Calculated properties

Within HSE06-D3(BJ)//r2SCAN+rVV10, the reaction Hf(CH3)* + 3 F* → Hf vacancy + HfF3(CH3)(g) at a top Hf atom (originally bonded to 5 F and 1 O) on F-covered amorphous HfO₂ (6.7 F atoms/nm²) (1.19 nm^2 surface supercell) (remark: not checked against measurements; one patch of a glass that a learned potential made; the surface is metastable, as it has a lower form) is found to have a desorption energy of the etch product of 3.93 eV.

Within ωB97M-V//r2SCAN+rVV10, the reaction Al(acac)2* + F* → Al vacancy + AlF(acac)2(g) at a top Al atom (originally bonded to 5 F) on α-AlF3(01-12) at its fivefold site (1.92 nm² cell) (remark: not checked against measurements; a state may be metastable) is found to have a desorption energy of the etch product of 5.43 eV.

Within rev-vdW-DF2//r2SCAN+rVV10, the reaction HfH3* + F* → Hf vacancy + HfH3F(g) at a top Hf atom (originally bonded to 6 F) on amorphous HfF₄ model (1.39 nm^2 surface supercell) (remark: not checked against measurements; includes a rearrangement of the surface; one site of one small amorphous model) is found to have a desorption energy of the etch product of 3.28 eV.

Within RPBE//r2SCAN+rVV10, the reaction SnH* + 3 F* → Sn vacancy + SnHF3(g) at a top Sn atom (originally bonded to 5 O and 1 F) on fluorinated rutile SnO2(110), with 9.3 F per nm² (1.29 nm² cell) (remark: not checked against measurements; a state may be metastable; sensitive to the slab's thickness) is found to have a desorption energy of the etch product of 2.46 eV.